When tetragonal HoMn2Si2 in I4/mmm, no. 139 is calculated with DFT-LDA, the magnetic moment per atom is 0.71 μB per atom. Measurements on it find a saturation moment per atom of 1.33 μB (ThCr2Si2 type, powder, 4.2 K, at 20 kOe, Faraday method).
We ran rVV10 on the point defect Cu_{i}^0 in rhombohedral MgPt3O8 in R-3m, no. 166 (48-atom cell) (remark: doubtful: the moment doesn't fit the electron count, so bands are partly filled on this k-mesh) and found that its total spin moment m_s of the cell is 0.783 μ_B and its largest atomic spin magnetic moment is 0.065 μ_B.
When the point defect Li_{Ag} (site 1 of 2) in triclinic Ag4Al5 in P-1, no. 2 (1 in 16) is calculated with PET-MAD-S 1.6 (machine-learned potential), the ΔE_sub is -0.38 eV.
We ran DFT-LDA on the orthorhombic V11Cr (010) surface in Cmmm, no. 65 (6.3 Å film) (remark: doubtful: it includes the strain energy of another functional's geometry) and found that its surface energy γ is 2.89 J/m².
We ran r2SCAN+SOC on the cubic BaSrPt (110) surface in F-43m, no. 216 (10.5 Å film) and found that its electron affinity (EA) is 2.25 eV.
When the (110) surface of Cr2Co in I4/mmm (8.5 Å film) is calculated with MACE-MPA-0 (machine-learned potential), the surface energy γ is 2.71 J/m².
We ran GGA-PBEsol on a sheet of Mn2NiO8 and found that its ionization energy is 7.55 eV.
We ran TM on monoclinic YAu3Ga2 in C2/m, no. 12 (remark: doubtful: it includes the strain energy of another functional's geometry) and found that its enthalpy of formation is -0.53 eV/atom.
When rhombohedral Ir3Zn2 in R-3m, no. 166 is calculated with r2SCAN meta-GGA, the electronic DOS in a window of about ±0.4 eV centered on the Fermi energy is 0.648 states/eV per atom.
When the orthorhombic RbKS (010) surface in Pnma, no. 62 (9.9 Å film) is calculated with N12-SX, the calculated lowest direct bandgap is 2.407 eV.
When VMoIr6 in P-6m2 is calculated with r2SCAN meta-GGA, the lattice parameter a is 5.464 Å and the cell parameter along the c axis is 4.360 Å.
We ran HSE12s on tetragonal Ti5Pd in P4/mmm, no. 123 and found that its calculated band-gap energy is 0.00 eV.
When the triclinic Pt4Cu5Al (001) surface in P-1, no. 2 (11.5 Å film) is calculated with r2SCAN meta-GGA, the calculated band-gap energy is 0.00 eV.
When the cubic YFeF6 (001) surface in Fm-3m, no. 225 (12.3 Å film) is calculated with TASK, the magnetic moment per atom is 0.62 μB per atom.
When the (001) surface of IrPt in I41/amd (7.8 Å film) is calculated with r2SCAN meta-GGA, the surface energy γ is 2.58 J/m².
When the point defect Pb_{In} in cubic Ba2InReO6 in Fm-3m, no. 225 (1 in 4) is calculated with GGA-PBEsol, the ΔE_sub is 1.69 eV.